DFT results

Crystal  Case  Theory  Length of the shortest adsorbate-to-surface O-Ti bond [Å]  Maximum change in O–O bond length upon adsorption [Å]
O2 adsorbed on bare TiN(100)  coverage 0.86 per nm², intact  r2SCAN+rVV10  1.91  0.208